Calculated properties

DFT-HSE06 predicts that AgGaSiS4 in I-4, no. 82 has a calculated E_g of 3.4 eV.

the Bethe-Salpeter equation (on r²SCAN's bands, from G0W0's gap) predicts that potassium metaborate (KBO2) in R-3c, no. 167 (gap: G0W0) has a calculated first bright exciton energy (based on the G0W0 gap) of 7.00 eV.